DFT results

[LAK on r2SCAN geometries] amorphous phase of In-Ga-Zn-O with 1:4:1 cation stoichiometry, O vacancy holding one H (charge 0; with one electron trapped on metals) (remark: not checked against measurements; a learned potential made the glass; such forms are almost never the stable ones; some sites may ionize in a larger cell; some sites aren't minima in HSE06): SD of the complete ESR hyperfine pattern from In, Ga and H (8-site average) = 170.1 mT, narrowest overall EPR linewidth (standard deviation) from In, Ga and H hyperfine interactions across 8 sites = 71.8 mT, highest root-mean-square width of the overall ESR hyperfine envelope from In, Ga and H nuclei among 8 sites = 522.8 mT, 1σ dispersion across 8 sites of the root-mean-square width of the complete electron paramagnetic resonance spectrum from In, Ga and H hyperfine couplings = 146.1 mT
[RPBE on rescaled r2SCAN geometries] Al in Fm-3m, cleavage through a sheet of interstitial O in the (111) plane, 3.63 O per nm² or 1 per 4 primitive cells of the plane, neutral cell, cut between atomic planes 2.30 Å apart (remark: not checked against measurements): change in the work of rigid separation from the pure host value, per oxygen atom = -0.94 eV, maximum traction under rigid separation (estimated at the r2SCAN peak-traction opening) = 8.33 GPa, estimated change in peak cohesive stress (σ_max − σ_max,pure)/σ_max,pure at the r2SCAN peak-traction opening = -22.9 %
[r2SCAN+rVV10//rev-vdW-DF2] the reaction RuH2(PF3)3* → RuH(PF3)3* + H* on Al-terminated RuAl(100) (remark: this method puts whole depositions too far uphill): energy of reaction with all species adsorbed separately = -0.97 eV
[RPBE] hexagonal SiC in P63mc, No. 186, 4H, uniaxial compressive stress along [10-10]: compressive true stress σ_true at 0.8% compressive strain = 3.65 GPa, compressive true stress σ_true at 2% compressive strain = 9.24 GPa, compressive true stress σ_true at 4% compressive strain = 18.8 GPa, compressive true stress σ_true at 6% compressive strain = 28.6 GPa, compressive true stress σ_true at 8% compressive strain = 38.5 GPa, compressive true stress σ_true at 10% compressive strain = 47.9 GPa